AM05 run on modified-fluorite RuO2 finished: net magnetic moment μ = 0.0 Bohr magnetons per atom